DFT results

CdI2-type CoBr2; HSEsol, Reuss's bound, as under hydrostatic pressure; bulk modulus B 6 GPa [measured: bulk modulus = 24.9 GPa]